Calculated properties

According to a mean-field microkinetic model on RPBE//rev-vdW-DF2 (worse than guessing on published processes), thermal ALD of Al3Ti on Al-terminated Al3Ti(110) from Ti(CH3)Cl3, then Al(CH3)3 (doses: 10 Pa for 2 s then 100 Pa for 10 s, with 5 s purges) (remark: this model missed its lab check; the model has no sink for the precursor's carbon, so any that stays limits growth; saturation is unsure, as dense layers rebuild the surface; no growth of Al3Ti, with solid TiC favoured; that may be false, as this functional puts deposition too far uphill) has a net Al growth per cycle at 100 °C of 0.00 atoms/nm² and a net Ti growth per cycle at 100 °C of 0.00 atoms/nm².